Computed values

CdI2-type VI2 in P-3m1, uniaxially strained by -3% along [1-100]; r2SCAN+D3(BJ); cell volume per atom 32 Å³ per atom